* GeB4O7 [Pmn21]: r²SCAN shifted to the HSE06 gap lowest photon energy with direct absorption coefficient α_dir ≥ 1 μm⁻¹ 6.26 eV, calculated energy difference ΔE (absorption onset minus band gap) 0.65 eV, lowest photon energy with direct absorption coefficient α_dir ≥ 10 μm⁻¹ 6.39 eV, absorption coefficient at 589 nm from direct transitions 0.00 per μm, ideal solar cell efficiency for a 0.5 μm thick absorber with direct absorption only 0.0 %